First-principles data

K3Sr (space group Pm-3m) was studied in DFT-r2SCAN, where its formation energy equals 0.12 eV per atom.

Rb2Mg2Te3 (space group C2/c) was studied in r2SCAN+rVV10, where its shear modulus equals 12 GPa and its Young's modulus equals 30 GPa.

monoclinic AlNbO$_{4}$ was studied in G0W0 with spin-orbit coupling, where its computed band gap equals 5.93 eV.

sodium zinc oxide (Na$_{4}$ZnO$_{3}$) (space group #9) was studied in r2SCAN+U, quasi-harmonic to first order, where its mean linear thermal expansion at 300 K by r2SCAN+U equals 17.1 10⁻⁶/K, its mean linear thermal expansion from 300 to 1000 K by r2SCAN+U equals 19.1 10⁻⁶/K, its mean Grüneisen parameter at 300 K by r2SCAN+U equals 1.05 and its thermal pressure coefficient at 300 K by r2SCAN+U equals 2.53 MPa/K.

NaYMnWO6 (space group P21) (start: r²SCAN) was studied in G0W0 from r2SCAN, where its band gap by G0W0 from r2SCAN equals 3.25 eV, its least direct gap within one spin by G0W0 from r2SCAN equals 3.25 eV, its splitting of the conduction edge between the spins by G0W0 from r2SCAN equals 0.00 eV and its splitting of the valence edge between the spins by G0W0 from r2SCAN equals 0.00 eV.

magnesium cadmium selenide (Mg$_{2}$CdSe$_{3}$) (space group #36) was studied in DFT-HSE06, where its computed band gap equals 2.93 eV.

wolframite-type InNbO$_{4}$ was studied in HSE06+D3, where its computed band gap equals 4.96 eV.

dysprosium silver selenide (DyAgSe$_{2}$) (space group #19) was studied in r2SCANh, where its density equals 7.18 g/cm³ and its energy above competing phases equals 8 meV/atom. Experiment gives DyAgSe2 (P212121) a density of 7.12 g/cm³ (orthorhombic, AgErSe2 type, X-ray).